Relaxed structures from a DFT study of interstitial O near the interface of amorphous Al2O3 on amorphous InGa3Zn2O8

They can include metastable forms and reference structures, such as a clean host or a free molecule. Learned potentials proposed many of the starting structures, and made any amorphous part.

A periodic cell (Al52Ga30In10O159Zn20, charge +2), relaxed in r2SCAN:
271
Lattice="11 0 0 0 11 0 0 0 25.3497" pbc="T T T"
Ga 8.345 3.871 0.228
O 7.852 9.393 0.227
O 0.271 9.916 0.286
In 2.515 3.91 0.407
Zn 7.525 0.333 0.714
Zn 3.6 0.689 0.674
O 5.613 7.19 0.75
Ga 9.571 9.117 0.917
Ga 5.537 5.233 0.969
Ga 3.391 7.331 1.025
O 5.781 3.196 1.212
O 8.905 5.443 1.189
O 3.674 5.466 1.169
In 10.929 6.193 1.193
O 1.48 7.728 1.234
O 9 2.813 1.615
O 2.961 2.301 1.663
Zn 10.946 2.893 1.669
O 3.299 10.117 1.731
O 0.355 1.006 1.762
Zn 1.442 9.774 1.891
O 6.274 0.358 2.207
O 8.978 10.557 2.153
O 0.742 4.517 2.333
O 9.843 7.796 2.296
Ga 6.04 2.105 2.627
O 5.994 5.499 2.814
Zn 8.274 6.402 2.782
O 3.902 7.814 2.789
O 7.243 7.995 3.11
Ga 10.266 0.427 3.158
Zn 8.718 3.681 3.268
Ga 5.602 7.281 3.318
Ga 2.802 1.984 3.437
Ga 3.846 9.86 3.455
In 7.288 10.012 3.49
O 0.38 9.89 3.595
O 4.622 2.511 3.852
O 7.273 2.501 3.946
Zn 4.737 4.553 3.887
Ga 10.68 8.163 3.886
O 2.857 0.333 4.144
Ga 1.281 4.759 4.066
O 0.871 6.742 4.1
O 9.98 1.899 4.304
O 8.69 5.238 4.345
Zn 2.782 7.134 4.334
O 5.413 9.757 4.405
O 1.749 2.922 4.575
O 3.078 5.207 4.661
O 8.645 10.722 4.949
O 2.947 8.909 5.046
Ga 8.267 1.556 5.218
O 5.15 7.204 5.154
Zn 1.601 10.338 5.156
Ga 5.39 2.39 5.571
O 5.784 4.207 5.631
O 9.968 8.08 5.551
O 0.522 4.662 5.822
Zn 10.686 2.888 5.892
Ga 4.617 8.837 5.971
O 6.622 1.146 6.12
Zn 0.055 6.51 6.143
In 7.692 4.901 6.162
Zn 4.786 5.872 6.419
O 8.702 2.926 6.536
In 2.426 3.839 6.558
In 9.157 9.615 6.713
O 0.575 10.275 6.74
O 3.971 2.365 6.756
O 4.539 10.412 7.016
O 9.37 5.94 7.184
O 7.135 9.158 7.246
O 1.423 7.074 7.395
Ga 6.314 10.786 7.391
O 0.911 2.459 7.472
O 6.397 5.948 7.593
Zn 1.49 0.601 7.784
O 3.664 5.067 7.752
O 4.279 7.996 7.775
Ga 0.879 8.725 7.821
O 8.906 0.269 8.099
O 9.832 5.236 8.197
Ga 4.427 1.858 8.463
In 8.028 2.195 8.529
O 10.121 8.741 8.458
O 6.123 1.134 8.71
Zn 2.922 6.706 8.692
Ga 3.88 9.729 8.699
In 6.232 7.782 8.78
O 3.131 0.671 8.894
Ga 5.443 4.787 8.933
O 2.067 9.411 8.989
O 7.123 3.975 9.131
Ga 0.362 2.72 9.266
O 4.498 3.255 9.647
O 5.515 9.653 9.642
O 0.273 0.834 9.726
O 9.63 3.104 9.664
O 1.629 3.928 9.834
Ga 9.592 10.929 9.823
Zn 8.649 4.972 9.901
O 4.926 6.271 9.929
O 7.852 7.156 9.942
Ga 9.547 7.862 9.961
Zn 1.931 0.005 10.388
O 10.163 6.239 10.525
Zn 6.289 0.195 10.598
O 8.188 0.944 10.602
O 2.298 6.895 10.682
Ga 3.104 3.302 10.833
O 9.797 9.45 10.987
In 0.878 5.366 11.249
O 3.057 9.804 11.342
O 2.448 1.721 11.508
In 9.187 2.496 11.746
Ga 4.304 6.424 11.693
Zn 7.719 6.427 11.857
Ga 2.2 8.337 11.934
O 5.298 1.068 12.031
O 8.213 4.524 12.028
O 3.494 4.674 12.022
O 10.999 3.52 12.087
O 5.958 7.047 12.355
Zn 3.695 0.173 12.559
O 10.303 0.995 12.837
Ga 1.076 1.531 12.79
Ga 9.84 9.134 12.864
O 3.437 7.477 13.029
O 8.425 7.927 12.974
O 0.609 8.331 12.976
O 0.732 5.639 13.326
Ga 6.174 1.905 13.376
O 1.968 0.035 13.492
Ga 6.651 8.339 13.528
O 8.029 2.15 13.582
O 6.003 3.729 13.589
Al 7.837 4.138 13.76
Zn 4.123 4.183 13.755
O 6.515 10.13 13.762
Al 0.17 4.065 13.858
O 1.375 2.773 14.047
Al 0.735 7.081 14.281
O 9.714 10.026 14.466
Ga 9.463 0.934 14.613
O 9.528 4.048 14.557
O 7.503 5.654 14.728
Al 3.743 7.53 14.847
O 4.209 5.735 15.014
O 5.519 1.427 15.097
O 5.774 7.656 15.088
O 3.404 9.336 15.102
Al 2.033 10.49 15.14
O 2.096 6.852 15.325
O 10.345 7.3 15.305
Al 6.465 10.906 15.316
O 3.31 3.465 15.506
Al 5.893 5.824 15.598
Al 8.781 6.523 15.698
Al 1.517 2.525 15.82
O 8.067 0.418 15.901
O 10.561 1.926 15.882
O 0.83 4.309 15.858
Al 2.542 5.159 15.856
O 2.338 0.965 16.048
Al 9.986 9.003 15.966
O 0.718 9.669 16.044
O 8.3 8.239 16.096
Al 4.813 2.741 16.164
Al 9.855 3.6 16.363
O 5.867 4.157 16.442
O 5.775 9.845 16.518
Al 6.63 8.251 16.727
Al 4.112 9.392 16.74
O 9.04 5.217 16.906
O 8.163 2.905 16.956
O 4.107 7.676 17.016
O 6.739 6.402 17.155
Al 7.374 4.452 17.347
Al 8.048 1.246 17.474
O 2.644 5.32 17.606
O 4.393 1.986 17.661
O 2.974 10.222 17.678
O 1.629 2.593 17.763
Al 1.218 9.65 17.774
Al 2.771 1.056 17.916
Al 2.937 6.995 18.14
O 10.265 9.14 18.1
O 10.409 3.506 18.188
O 1.48 7.984 18.248
O 6.62 0.655 18.329
Al 1.276 4.354 18.346
O 9.444 0.839 18.484
Al 0.007 1.831 18.527
O 6.926 8.571 18.457
O 0.985 0.24 18.58
O 0.211 5.757 18.617
Al 7.33 6.864 18.915
Al 10.831 7.469 18.945
Al 9.543 5.08 18.952
O 7.591 4.815 19.071
O 9.08 6.894 19.082
Al 5.222 1.602 19.209
Al 9.536 10.268 19.343
Al 6.467 10.105 19.361
O 3.486 0.981 19.672
O 4.83 9.378 19.687
O 3.549 6.821 19.771
O 6.046 2.949 20.135
O 1.975 4.259 20.067
O 6.052 6.477 20.093
O 0.552 1.923 20.245
O 8.037 10.087 20.233
Al 1.074 0.175 20.472
Al 6.235 4.734 20.521
O 5.798 0.496 20.624
Al 4.977 7.842 20.645
O 2.207 9.773 20.605
O 9.851 4.718 20.678
O 0.259 7.524 20.682
Al 3.883 10.527 20.681
Al 3.026 5.512 20.806
O 10.531 10.332 20.768
Al 1.394 3.045 21.246
O 4.452 4.639 21.404
Al 6.649 1.849 21.482
Al 0.109 5.831 21.538
Al 1.816 8.189 21.544
O 6.325 8.59 21.658
O 1.866 6.282 21.895
O 3.672 8.186 21.908
Al 7.693 9.594 21.904
O 8.33 2.36 21.979
O 7.261 4.901 22.036
Al 8.937 4.216 22.146
O 1.087 0.43 22.273
O 2.769 2.464 22.258
O 0.502 4.01 22.389
O 4.003 10.945 22.496
Al 10.711 10.201 22.592
Al 4.211 3.411 22.663
O 9.184 9.077 22.721
O 9.857 6.053 22.773
O 7.188 0.112 22.867
O 5.702 2.475 22.851
Al 2.563 0.837 23.048
O 0.903 8.853 23.046
Al 8.52 1.371 23.468
Al 6.656 5.778 23.459
O 5.077 6.41 23.474
Al 9.314 7.493 23.545
Al 4.272 7.93 23.517
Al 5.46 10.819 23.54
O 10.025 0.494 23.883
O 9.316 3.786 23.945
Al 0.081 3.985 24.062
O 7.651 7.127 24.057
O 5.447 9.156 24.166
O 4.102 3.508 24.425
O 2.15 0.562 24.704
O 2.937 8.021 24.666
Al 5.753 2.62 24.771
O 6.685 4.584 24.832
Al 1.117 8.411 24.796
O 5.185 0.881 24.919
O 7.585 1.942 24.878
O 0.964 5.184 24.991
O 10.331 7.721 24.987
O 0.564 2.618 25.077
Al 6.645 8.207 25.085
Al 0.438 0.773 25.226

A periodic cell (Al52Ga30In10O159Zn20), relaxed in r2SCAN:
271
Lattice="11 0 0 0 11 0 0 0 25.3497" pbc="T T T"
Ga 8.365 3.917 0.235
O 7.865 9.384 0.225
O 0.285 9.92 0.266
In 2.516 3.913 0.425
Zn 7.556 0.338 0.711
Zn 3.612 0.69 0.675
O 5.618 7.2 0.743
Ga 9.59 9.108 0.912
Ga 5.543 5.239 0.969
Ga 3.438 7.351 1.006
O 5.784 3.189 1.206
O 3.684 5.477 1.151
O 8.95 5.475 1.165
In 10.977 6.205 1.226
O 1.514 7.744 1.2
O 8.986 2.831 1.609
O 0.355 1.01 1.74
O 2.98 2.293 1.667
Zn 10.928 2.891 1.663
O 3.326 10.098 1.708
Zn 1.466 9.769 1.863
O 8.991 10.568 2.13
O 6.268 0.343 2.179
O 0.794 4.481 2.297
O 9.869 7.813 2.303
Ga 6.032 2.091 2.618
O 6.011 5.501 2.806
Zn 8.313 6.37 2.8
O 3.934 7.81 2.786
Ga 10.286 0.42 3.147
O 7.282 7.971 3.132
Zn 8.724 3.622 3.316
Ga 5.63 7.281 3.341
Ga 2.823 2.006 3.45
Ga 3.863 9.844 3.44
In 7.298 9.998 3.455
O 0.42 9.898 3.558
O 7.271 2.435 3.936
O 4.639 2.537 3.857
Zn 4.783 4.573 3.926
O 0.933 6.724 3.909
Ga 10.76 8.147 3.881
O 2.893 0.335 4.118
Ga 1.273 4.792 4.05
O 9.98 1.888 4.281
O 8.727 5.199 4.345
Zn 2.797 7.125 4.325
O 5.433 9.713 4.378
O 1.749 2.94 4.567
O 3.094 5.204 4.66
O 8.657 10.673 4.92
O 2.966 8.9 5.037
Zn 1.627 10.343 5.128
Ga 8.268 1.491 5.217
O 5.173 7.175 5.174
Ga 5.446 2.415 5.57
O 5.878 4.222 5.636
O 10.172 8.178 5.578
O 0.495 4.707 5.786
Zn 10.615 2.958 5.913
Ga 4.643 8.82 5.969
O 6.597 1.087 6.081
In 7.794 4.982 6.235
Zn 4.805 5.832 6.45
Zn 10.864 6.435 6.372
O 8.69 2.808 6.513
In 2.413 3.864 6.522
O 3.992 2.397 6.73
In 9.101 9.556 6.692
O 0.636 10.338 6.724
O 4.545 10.403 7.002
O 9.103 6.481 7.206
O 7.082 9.114 7.199
O 0.91 2.505 7.449
Ga 6.327 10.781 7.407
O 1.336 7.081 7.472
Zn 1.532 0.668 7.728
O 3.6 5.08 7.744
O 6.348 5.884 7.683
O 9.296 5.083 7.778
O 4.268 7.985 7.77
Ga 0.873 8.781 7.783
O 8.773 0.237 8.053
Ga 4.411 1.874 8.438
In 8.009 2.214 8.527
O 10.134 8.959 8.527
O 6.099 1.15 8.697
Zn 2.877 6.706 8.697
Ga 3.882 9.722 8.673
In 6.216 7.755 8.771
O 3.123 0.677 8.873
Ga 5.447 4.766 9.009
O 2.083 9.385 8.984
Ga 0.344 2.721 9.239
O 7.071 3.909 9.32
O 9.626 3.134 9.621
O 4.438 3.253 9.642
Zn 8.675 5.058 9.63
O 5.52 9.661 9.618
O 0.246 0.826 9.669
Ga 9.585 10.864 9.735
O 1.594 3.932 9.842
Ga 9.538 7.872 9.905
O 4.883 6.27 9.954
O 7.826 7.207 9.971
Zn 1.893 10.975 10.338
O 10.157 6.241 10.395
Zn 6.304 0.207 10.574
O 8.207 0.931 10.565
O 2.256 6.876 10.703
Ga 3.058 3.306 10.836
O 9.767 9.437 11.004
In 0.8 5.375 11.228
O 3.016 9.803 11.345
O 2.424 1.705 11.494
In 9.154 2.527 11.7
Ga 4.316 6.397 11.721
Zn 7.756 6.346 11.818
Ga 2.192 8.315 11.932
O 5.305 1.04 12.037
O 3.506 4.649 12.04
O 10.99 3.51 12.081
O 8.229 4.487 12.112
O 5.987 6.964 12.383
Zn 3.666 0.186 12.525
O 10.284 1.017 12.829
Ga 1.055 1.527 12.78
Ga 9.824 9.1 12.853
O 3.456 7.479 13.03
O 8.448 7.851 12.997
O 0.61 8.321 12.992
O 0.692 5.632 13.321
Ga 6.176 1.874 13.386
O 1.96 0.041 13.5
Ga 6.677 8.275 13.529
O 8.025 2.114 13.601
O 5.997 3.691 13.644
Al 0.155 4.048 13.843
Al 7.837 4.101 13.804
Zn 4.121 4.154 13.765
O 6.542 10.071 13.77
O 1.371 2.768 14.043
Al 0.726 7.066 14.285
O 9.709 10.01 14.452
Ga 9.456 0.926 14.593
O 9.534 4.02 14.586
O 7.502 5.617 14.772
Al 3.748 7.516 14.85
O 4.209 5.715 15.022
O 5.521 1.384 15.108
O 5.777 7.628 15.099
O 3.401 9.321 15.11
Al 2.034 10.481 15.14
O 2.099 6.83 15.312
O 10.35 7.286 15.327
Al 6.478 10.866 15.313
O 3.315 3.442 15.511
Al 5.889 5.801 15.618
Al 8.785 6.505 15.713
Al 1.514 2.512 15.817
O 8.074 0.389 15.907
O 10.565 1.905 15.887
O 0.841 4.295 15.872
Al 2.546 5.141 15.858
Al 9.982 8.996 15.957
O 0.712 9.666 16.042
O 2.339 0.956 16.05
O 8.299 8.223 16.101
Al 4.82 2.713 16.165
Al 9.86 3.579 16.374
O 5.859 4.136 16.47
O 5.775 9.821 16.522
Al 6.628 8.229 16.737
Al 4.11 9.377 16.751
O 9.043 5.198 16.921
O 8.16 2.886 16.957
O 4.106 7.659 17.017
O 6.736 6.384 17.172
Al 7.377 4.435 17.358
Al 8.047 1.225 17.475
O 2.655 5.307 17.607
O 4.395 1.963 17.665
O 2.964 10.212 17.671
O 1.634 2.583 17.767
Al 1.211 9.64 17.773
Al 2.77 1.042 17.918
Al 2.937 6.982 18.146
O 10.272 9.135 18.106
O 10.411 3.49 18.192
O 1.483 7.973 18.235
O 6.622 0.634 18.332
Al 1.279 4.35 18.343
O 9.45 0.834 18.482
Al 0.013 1.822 18.528
O 6.931 8.555 18.465
O 0.986 0.233 18.579
O 0.212 5.749 18.59
Al 9.553 5.077 18.948
Al 7.337 6.851 18.927
Al 10.839 7.456 18.954
O 7.599 4.798 19.081
O 9.083 6.885 19.079
Al 5.226 1.578 19.215
Al 9.547 10.266 19.345
Al 6.469 10.082 19.383
O 3.485 0.962 19.676
O 4.816 9.372 19.654
O 3.547 6.814 19.774
O 6.055 2.931 20.132
O 1.975 4.259 20.068
O 6.05 6.459 20.089
O 0.563 1.919 20.244
O 8.053 10.095 20.227
Al 1.082 0.173 20.474
Al 6.236 4.72 20.526
O 5.804 0.482 20.626
Al 4.997 7.848 20.637
O 2.197 9.761 20.591
O 9.87 4.721 20.673
O 0.273 7.519 20.676
Al 3.874 10.494 20.677
Al 3.029 5.51 20.82
O 10.534 10.345 20.772
Al 1.397 3.047 21.246
O 4.458 4.621 21.391
Al 6.66 1.836 21.484
Al 0.129 5.847 21.53
Al 1.82 8.167 21.531
O 6.34 8.597 21.619
O 1.886 6.264 21.926
O 3.682 8.207 21.887
Al 7.7 9.584 21.892
O 8.341 2.361 21.974
O 7.273 4.897 22.034
Al 8.959 4.228 22.145
O 1.103 0.426 22.273
O 2.776 2.466 22.255
O 0.495 3.996 22.39
O 4.008 10.943 22.486
Al 10.72 10.195 22.589
Al 4.218 3.413 22.667
O 9.191 9.073 22.719
O 5.712 2.481 22.846
O 9.868 6.05 22.768
O 7.196 0.114 22.852
Al 2.576 0.84 23.046
O 0.913 8.849 23.035
O 5.082 6.398 23.448
Al 8.529 1.374 23.464
Al 6.657 5.779 23.453
Al 9.326 7.489 23.547
Al 4.293 7.92 23.488
Al 5.468 10.811 23.529
O 10.033 0.496 23.873
O 9.321 3.789 23.947
Al 0.088 3.996 24.065
O 7.659 7.124 24.05
O 5.46 9.153 24.154
O 4.106 3.503 24.427
O 2.962 8.027 24.641
O 2.162 0.571 24.701
Al 5.764 2.614 24.77
O 6.697 4.592 24.837
Al 1.138 8.406 24.78
O 5.181 0.88 24.899
O 7.589 1.931 24.87
O 0.975 5.193 24.988
O 10.349 7.722 24.982
O 0.568 2.621 25.068
Al 6.653 8.205 25.077
Al 0.447 0.777 25.218

A periodic cell (Al52Ga30In10O159Zn20, charge +1, net moment 1 μB), relaxed in r2SCAN:
271
Lattice="11 0 0 0 11 0 0 0 25.3497" pbc="T T T"
Ga 8.382 3.828 0.186
O 7.871 9.35 0.252
O 0.295 9.869 0.287
In 2.548 3.896 0.427
Zn 7.577 0.312 0.709
Zn 3.615 0.656 0.69
O 5.657 7.178 0.786
Ga 9.6 9.05 0.927
Ga 5.587 5.225 0.967
Ga 3.445 7.313 1.023
O 8.956 5.381 1.134
O 5.828 3.175 1.226
O 3.723 5.443 1.197
In 10.975 6.15 1.222
O 1.52 7.683 1.2
O 9.074 2.7 1.505
Zn 0.019 2.844 1.637
O 0.431 0.958 1.732
O 3.025 2.288 1.691
O 3.316 10.101 1.771
Zn 1.478 9.645 1.891
O 6.308 0.335 2.205
O 9.007 10.505 2.152
O 0.818 4.451 2.318
O 9.878 7.744 2.332
Ga 6.071 2.08 2.642
Zn 8.307 6.345 2.724
O 6.036 5.487 2.833
O 3.932 7.803 2.801
Ga 10.355 0.333 3.09
Zn 8.829 3.534 3.158
O 7.29 7.922 3.217
Ga 5.62 7.266 3.357
Ga 2.832 1.99 3.464
Ga 3.859 9.85 3.497
In 7.299 9.956 3.461
O 0.406 9.79 3.592
Zn 4.745 4.551 3.839
O 4.675 2.54 3.894
O 7.345 2.45 3.938
O 1.009 6.711 3.914
Ga 10.729 8.032 3.966
Ga 1.27 4.813 4.072
O 8.968 5.118 4.136
O 2.887 0.343 4.175
O 10.035 1.756 4.246
Zn 2.846 7.125 4.397
O 5.434 9.74 4.444
O 1.734 2.915 4.577
O 3.135 5.149 4.729
O 8.582 10.6 4.998
O 2.946 8.927 5.093
Zn 1.589 10.348 5.137
Ga 8.338 1.443 5.188
O 5.024 7.209 5.176
Ga 5.5 2.5 5.595
O 6.02 4.282 5.648
O 10.078 7.973 5.662
Zn 10.836 2.806 5.767
O 0.561 4.682 5.828
In 8.088 4.744 5.967
Ga 4.605 8.866 6.04
O 6.665 1.214 6.156
Zn 4.912 5.762 6.362
O 8.872 2.75 6.461
In 2.453 3.889 6.541
Zn 10.795 6.317 6.611
O 7.474 6.786 6.604
In 9.039 9.489 6.737
O 0.531 10.295 6.695
O 4.054 2.493 6.764
O 4.514 10.481 7.047
O 7.038 9.246 7.395
Ga 6.292 10.885 7.401
O 0.96 2.49 7.461
O 9.334 5.449 7.45
O 6.463 6.535 7.452
O 1.396 7.045 7.466
Ga 0.836 8.734 7.741
Zn 1.392 0.6 7.79
O 3.788 5.103 7.781
O 4.228 8.096 7.888
O 8.814 0.275 8.108
In 7.994 2.271 8.435
O 10.094 8.763 8.434
Ga 4.37 1.873 8.457
O 6.084 1.216 8.733
O 6.988 4.15 8.717
Zn 2.92 6.769 8.694
Ga 3.789 9.83 8.729
O 3.056 0.725 8.895
O 1.958 9.496 8.945
Ga 5.261 4.689 9.046
In 6.135 7.988 9.041
Ga 0.282 2.808 9.195
Zn 8.744 5.23 9.246
O 9.547 3.287 9.538
O 0.173 0.934 9.702
Ga 9.503 0.014 9.824
O 4.418 3.187 9.755
O 1.582 3.97 9.821
O 5.372 9.79 9.794
O 4.96 6.264 9.939
O 7.84 7.18 9.923
Ga 9.535 7.922 9.956
O 10.202 6.276 10.302
Zn 1.801 0.044 10.373
Zn 6.246 0.351 10.626
O 8.138 1.094 10.586
O 2.347 6.901 10.711
Ga 2.978 3.298 10.89
O 9.727 9.519 10.976
In 0.798 5.423 11.224
O 2.944 9.846 11.317
O 2.357 1.703 11.524
In 9.131 2.649 11.698
Ga 4.25 6.433 11.707
Zn 7.702 6.339 11.776
O 3.475 4.672 12.034
Ga 2.175 8.356 11.954
O 5.232 1.11 12.091
O 10.96 3.587 12.062
O 8.123 4.501 12.107
O 5.94 7.055 12.296
Zn 3.628 0.183 12.545
O 10.228 1.059 12.797
Ga 1.008 1.496 12.822
Ga 9.787 9.132 12.849
O 8.405 7.893 12.92
O 0.562 8.324 12.95
O 3.426 7.518 13.049
O 0.716 5.66 13.311
Ga 6.143 1.91 13.434
O 1.915 0.013 13.514
Ga 6.641 8.306 13.51
O 7.994 2.152 13.616
O 5.957 3.725 13.675
Al 0.149 4.083 13.849
Al 7.799 4.129 13.82
Zn 4.083 4.178 13.771
O 6.516 10.102 13.768
O 1.353 2.781 14.022
Al 0.708 7.093 14.279
O 9.694 10.041 14.438
Ga 9.408 0.962 14.582
O 9.513 4.059 14.565
O 7.475 5.652 14.763
Al 3.727 7.54 14.873
O 4.181 5.738 15.024
O 5.498 1.401 15.139
O 5.758 7.646 15.083
O 3.391 9.345 15.12
Al 2.016 10.49 15.169
O 2.07 6.862 15.321
O 10.316 7.309 15.294
Al 6.454 10.88 15.324
O 3.286 3.461 15.512
Al 5.863 5.819 15.622
Al 8.761 6.521 15.715
Al 1.493 2.533 15.808
O 0.815 4.316 15.831
O 8.056 0.398 15.907
O 10.54 1.931 15.851
Al 2.515 5.166 15.856
Al 9.959 9.017 15.948
O 2.316 0.978 16.047
O 0.687 9.672 16.047
O 8.281 8.246 16.091
Al 4.79 2.738 16.182
Al 9.838 3.595 16.363
O 5.836 4.159 16.479
O 5.761 9.829 16.528
Al 6.618 8.243 16.739
Al 4.097 9.39 16.766
O 8.139 2.896 16.941
O 9.025 5.21 16.911
O 4.086 7.668 17.01
O 6.726 6.402 17.168
Al 7.361 4.444 17.359
Al 8.032 1.238 17.476
O 2.633 5.317 17.601
O 4.367 1.981 17.676
O 2.936 10.225 17.665
O 1.609 2.599 17.762
Al 1.183 9.643 17.784
Al 2.745 1.055 17.923
Al 2.922 6.989 18.15
O 10.26 9.141 18.116
O 10.388 3.495 18.184
O 1.469 7.978 18.244
O 6.606 0.643 18.33
Al 1.277 4.356 18.364
O 9.434 0.843 18.484
Al 10.994 1.834 18.544
O 6.926 8.563 18.466
O 0.969 0.243 18.584
O 0.204 5.748 18.6
Al 7.329 6.86 18.93
Al 9.543 5.075 18.955
Al 10.828 7.456 18.968
O 7.592 4.798 19.079
O 9.075 6.883 19.085
Al 5.208 1.583 19.217
Al 6.461 10.089 19.385
Al 9.536 10.274 19.352
O 3.467 0.962 19.681
O 4.809 9.37 19.652
O 3.544 6.81 19.772
O 6.044 2.93 20.134
O 1.994 4.251 20.069
O 6.045 6.457 20.091
O 8.042 10.097 20.234
O 0.56 1.921 20.254
Al 1.079 0.17 20.481
Al 6.234 4.717 20.526
O 5.791 0.479 20.623
Al 4.992 7.847 20.637
O 2.194 9.754 20.598
O 9.873 4.704 20.674
O 0.266 7.509 20.689
Al 3.872 10.494 20.678
Al 3.036 5.51 20.828
O 10.529 10.344 20.777
Al 1.421 3.036 21.247
O 4.463 4.622 21.41
Al 6.654 1.828 21.479
Al 0.133 5.829 21.54
Al 1.819 8.155 21.535
O 6.333 8.586 21.628
O 1.888 6.259 21.93
O 3.682 8.186 21.895
Al 7.7 9.565 21.896
O 8.338 2.335 21.958
O 7.275 4.88 22.033
Al 8.959 4.202 22.135
O 1.104 0.413 22.282
O 2.789 2.446 22.265
O 0.529 3.997 22.384
O 4.018 10.922 22.491
Al 10.721 10.172 22.591
Al 4.226 3.4 22.673
O 9.193 9.047 22.72
O 9.868 6.018 22.778
O 7.201 0.089 22.862
O 5.713 2.458 22.851
Al 2.585 0.815 23.05
O 0.916 8.828 23.046
Al 8.54 1.352 23.451
Al 6.662 5.758 23.453
O 5.089 6.385 23.496
Al 9.329 7.462 23.548
Al 4.297 7.906 23.495
Al 5.474 10.794 23.538
O 10.039 0.462 23.883
O 9.353 3.72 23.914
Al 0.117 3.948 24.055
O 7.664 7.102 24.054
O 5.462 9.136 24.171
O 4.124 3.486 24.439
O 2.187 0.51 24.704
O 2.975 8.004 24.663
Al 5.771 2.591 24.773
O 6.71 4.556 24.826
Al 1.144 8.37 24.783
O 5.191 0.858 24.919
O 7.589 1.91 24.856
O 0.619 2.572 25.05
O 0.99 5.146 24.997
O 10.349 7.679 24.994
Al 6.658 8.181 25.078
Al 0.474 0.721 25.211
